First-principles data

Lu2GeO5 (C2/c, no. 15) by an optimally tuned hybrid (PBE-based, with a spin-orbit correction) → calculated direct–fundamental bandgap difference (optimally tuned hybrid functional) 0.00 eV
ZnHfTa2O8 (C2/c, no. 15) by DD-r2SCANH with spin-orbit coupling → calculated bandgap energy 6.5 eV
ZnAl2Te2Se2 (C2, no. 5) by derived from HSE06, and from the study of doping limits (r2SCAN+rVV10, against HSE06's band edges) → doping-limit window width 1.31 eV
TaW7C8 (P-6m2) by DFT-r2SCAN → formation energy from the elements -0.2 eV per atom
Ni5O6 (C2/m, no. 12) by r2SCAN+U → ρ_calc 6.12 g/cm3, E_hull (compound itself excluded from the hull) 55 meV/atom
NiCuBi6 (Pmn21) by DFT-r2SCAN → volume per atom 28 Å^3/atom
SrB2O3F2 (P21/c, no. 14) by DFT-r2SCAN → K0 96 GPa
Sc2Re3Os (P63/mmc), (11-22) surface by DFT-r2SCAN → γ_surf 2.8 J m⁻²
ScMg2Ni (0 1 0) (Cmcm, no. 63), slab: large by RPBE → Ead of H using RPBE -0.09 eV, adsorption energy of CO calculated with the RPBE functional -0.41 eV, difference in adsorption energy (H minus CO) calculated with the RPBE functional 0.32 eV
ZnGa4As4S (R3m, no. 160) by DFT-HSE06 → calculated smallest direct gap 1.35 eV, calculated Eg (with SOC) 1.23 eV, ρ_calc 5.00 g/cm3, E_hull (compound itself excluded from the hull) 21 meV/atom
Ti2Hg2N (R-3m, no. 166) by DFT-r2SCAN → Wulff-averaged surface energy 0.66 J m⁻², Wulff area fraction of the main facet family 63 %, flatness of the Wulff polyhedron 3.13, elongation of the equilibrium crystal habit 1, sphericity (Wulff construction) 0.71, 5 nm particle formation energy -0.778 eV per atom
KC2Sb (P21/m, no. 11) by DFT-r2SCAN → elastic shear modulus 27 GPa, Young modulus 64 GPa